Calculations on Rb4Bi5Se10 in C2/m with r2SCAN+rVV10 yield a volume per atom of 32.7 Å3/atom.